Simulation summary

Sn5ZnO6 (Pm), sheet, 2 layers
functional: DFT-r2SCAN
hole mass (harmonic mean over directions): 1.333 m_e

hexagonal ZrMoN₂ (P-6m2)
functional: DFT-PBEsol
volume: 10.9 Å³ per atom